First-principles data

When orthorhombic Y4RhCu3 (#25) is calculated with DFT-r2SCAN, the average atomic basin volume of yttrium from Bader analysis is 17.2 Å3, the average atomic basin volume of rhodium from Bader analysis is 28.7 Å3 and the average atomic basin volume of copper from Bader analysis is 24.7 Å3. When tetragonal Sr2AgGa7 (#115) is calculated with DFT-r2SCAN, the average atomic basin volume of strontium from Bader analysis is 19.3 Å3, the average atomic basin volume of silver from Bader analysis is 22.9 Å3 and the average atomic basin volume of gallium from Bader analysis is 21.3 Å3. We ran DFT-r2SCAN on monoclinic Ti8AuSn2 (#12) and found that its average atomic basin volume of titanium from Bader analysis is 14.5 Å3, its average atomic basin volume of gold from Bader analysis is 26.0 Å3 and its average atomic basin volume of tin from Bader analysis is 27.6 Å3. We ran DFT-r2SCAN on tetragonal Fe6AlSi (#123) and found that its average atomic basin volume of iron from Bader analysis is 12.2 Å3, its average atomic basin volume of aluminum from Bader analysis is 7.4 Å3 and its average atomic basin volume of silicon from Bader analysis is 13.6 Å3. We ran r²SCAN+rVV10 on monoclinic Ba2Ti3S8 (#12) and found that its average atomic basin volume of barium from Bader analysis is 28.2 Å3, its average atomic basin volume of titanium from Bader analysis is 9.0 Å3 and its average atomic basin volume of sulfur from Bader analysis is 29.6 Å3. When orthorhombic NiRuRh2 (#47) is calculated with DFT-r2SCAN, the average atomic basin volume of nickel from Bader analysis is 10.5 Å3, the average atomic basin volume of ruthenium from Bader analysis is 13.4 Å3 and the average atomic basin volume of rhodium from Bader analysis is 13.9 Å3. We ran r²SCAN+rVV10 on tetragonal Rb2K2OI2 (#139) and found that its average atomic basin volume of rubidium from Bader analysis is 30.2 Å3, its average atomic basin volume of potassium from Bader analysis is 21.4 Å3, its average atomic basin volume of oxygen from Bader analysis is 21.1 Å3 and its average atomic basin volume of iodine from Bader analysis is 60.4 Å3. We ran r²SCAN+rVV10 on rhombohedral Ba3YMnS6 (#167) and found that its average atomic basin volume of barium from Bader analysis is 25.9 Å3, its average atomic basin volume of yttrium from Bader analysis is 15.1 Å3, its average atomic basin volume of manganese from Bader analysis is 10.4 Å3 and its average atomic basin volume of sulfur from Bader analysis is 29.5 Å3.